First-principles data

[transition-state theory on PBEsol] single Ti adatom at an A step (with a square microfacet) of Ru(0001) (remark: the same calculation in r2SCAN+rVV10 missed its lab check on barriers): on-terrace surface-diffusion hopping rate per path at 25 °C = 6.6e+06 s⁻¹, on-terrace surface-diffusion hopping rate per path at 100 °C = 9.7e+07 s⁻¹, on-terrace surface-diffusion hopping rate per path at 250 °C = 2.1e+09 s⁻¹, on-terrace surface-diffusion hopping rate per path at 400 °C = 1.1e+10 s⁻¹
[transition-state theory on RPBE with r²SCAN+rVV10's prefactor] single Pd atom adsorbed at a close-packed step of W(110) (remark: the same calculation in r2SCAN+rVV10 missed its lab check on barriers): on-terrace surface-diffusion hopping rate per path at 25 °C = 38000 s⁻¹, on-terrace surface-diffusion hopping rate per path at 100 °C = 1.2e+06 s⁻¹, on-terrace surface-diffusion hopping rate per path at 250 °C = 6.2e+07 s⁻¹, on-terrace surface-diffusion hopping rate per path at 400 °C = 5.6e+08 s⁻¹
[transition-state theory on RPBE with r²SCAN+rVV10's prefactor] single Cu adatom at an A step (with a square microfacet) of Ir(111) (remark: the same calculation in r2SCAN+rVV10 missed its lab check on barriers): on-terrace surface-diffusion hopping rate per path at 25 °C = 9.5e+09 s⁻¹, on-terrace surface-diffusion hopping rate per path at 100 °C = 2.8e+10 s⁻¹, on-terrace surface-diffusion hopping rate per path at 250 °C = 9.8e+10 s⁻¹
[transition-state theory on RPBE with PBEsol's prefactor] one adsorbed Cu atom at a B-type step (triangular microfacet) of Cu(111) with an alternating Cu–Ti step edge (remark: the same calculation in r2SCAN+rVV10 missed its lab check on barriers; the slab's magnetism may be an artefact; the added element's arrangement is assumed; only a scale, as the barrier is under 3 kT): on-terrace surface-diffusion hopping rate per path at 25 °C = 3.4e+11 s⁻¹, on-terrace surface-diffusion hopping rate per path at 100 °C = 4.9e+11 s⁻¹, on-terrace surface-diffusion hopping rate per path at 250 °C = 7.4e+11 s⁻¹, on-terrace surface-diffusion hopping rate per path at 400 °C = 9.3e+11 s⁻¹
[transition-state theory on RPBE] Cu/Co(0001) (single adatom, B step, triangular microfacet) (remark: the same calculation in r2SCAN+rVV10 missed its lab check on barriers; only a scale, as the barrier is under 3 kT): on-terrace surface-diffusion hopping rate per path at 25 °C = 2.2e+11 s⁻¹, on-terrace surface-diffusion hopping rate per path at 100 °C = 3.3e+11 s⁻¹, on-terrace surface-diffusion hopping rate per path at 250 °C = 5.2e+11 s⁻¹, on-terrace surface-diffusion hopping rate per path at 400 °C = 6.7e+11 s⁻¹
[transition-state theory on RPBE with PBEsol's prefactor] Mo/Rh(111) (single adatom, B step, triangular microfacet) (remark: the same calculation in r2SCAN+rVV10 missed its lab check on barriers; the adatom is metastable, as it's lower once it enters or rearranges the surface): on-terrace surface-diffusion hopping rate per path at 25 °C = 530000 s⁻¹, on-terrace surface-diffusion hopping rate per path at 100 °C = 1.2e+07 s⁻¹, on-terrace surface-diffusion hopping rate per path at 250 °C = 4.5e+08 s⁻¹, on-terrace surface-diffusion hopping rate per path at 400 °C = 3.3e+09 s⁻¹
[transition-state theory on PBEsol] single Rh atom adsorbed at a close-packed step of Ta(110) (remark: the same calculation in r2SCAN+rVV10 missed its lab check on barriers): on-terrace surface-diffusion hopping rate per path at 25 °C = 36 s⁻¹, on-terrace surface-diffusion hopping rate per path at 100 °C = 4900 s⁻¹, on-terrace surface-diffusion hopping rate per path at 250 °C = 1.3e+06 s⁻¹, on-terrace surface-diffusion hopping rate per path at 400 °C = 3e+07 s⁻¹
[transition-state theory on RPBE with r²SCAN+rVV10's prefactor] single Au atom adsorbed at a close-packed step of Mo(110) (remark: the same calculation in r2SCAN+rVV10 missed its lab check on barriers): on-terrace surface-diffusion hopping rate per path at 25 °C = 1.8e+09 s⁻¹, on-terrace surface-diffusion hopping rate per path at 100 °C = 6.1e+09 s⁻¹, on-terrace surface-diffusion hopping rate per path at 250 °C = 2.4e+10 s⁻¹
[transition-state theory on r²SCAN+rVV10 with RPBE's prefactor] a single Au adatom at an A step (with a square microfacet) of Ni(111) (remark: this method missed its lab check on barriers): on-terrace surface-diffusion hopping rate per path at 25 °C = 2.3e+10 s⁻¹
[transition-state theory on r²SCAN+rVV10 with PBEsol's prefactor] single Ru adatom at an A step (with a square microfacet) of Pt(111) (remark: this method missed its lab check on barriers; the adatom is metastable, as it's lower once it enters or rearranges the surface; the slab's magnetism may be an artefact): on-terrace surface-diffusion hopping rate per path at 25 °C = 7.6e+08 s⁻¹, on-terrace surface-diffusion hopping rate per path at 100 °C = 4e+09 s⁻¹, on-terrace surface-diffusion hopping rate per path at 250 °C = 2.6e+10 s⁻¹, on-terrace surface-diffusion hopping rate per path at 400 °C = 7.5e+10 s⁻¹